First-principles data

Sn3SiGe (space group Pm) by DFT (PBEsol) -> volume 29.1 Å³/atom
PdNi3 (space group Pmmm), (110) surface, 8.3 Å film by DFT-LDA -> density of states within about 0.2 eV of the Fermi level 1.824 states/eV per atom, spin polarisation near the Fermi level -78.69 %, largest spin moment on one atom 0.713 μB